DFT results

According to HSE06 hybrid DFT, free-standing 1T-HfS2 monolayer with P at the S site (remark: a lower bound, as the guest's own compounds aren't counted; not checked against measurements) has an E_form (neutral), Hf-rich, P from black P of 0.46 eV and an E_form (neutral), S-rich, P from black P of 3.12 eV.
At the HSE06 hybrid DFT level, Se-site CN substitutional in a freestanding trigonal-prismatic (2H) WSe2 monolayer (remark: not checked against measurements) shows a formation energy when neutral (from graphite, N2 gas and solid Se) of 3.59 eV.
At the HSE06 hybrid DFT level, isolated palladium adatom on an unsupported 2H-MoSe2 monolayer (remark: a hybrid suits the metal reservoir poorly; not checked against measurements) shows a defect formation energy in the neutral charge state, with the Pd chemical potential set by fcc Pd of 1.43 eV.
At the HSE06 hybrid DFT level, yttrium adatom on free-standing single-layer 1T-SnS2 (remark: depends on the cell's size; not checked against measurements) shows a neutral formation energy referenced to hcp Y of -1.63 eV.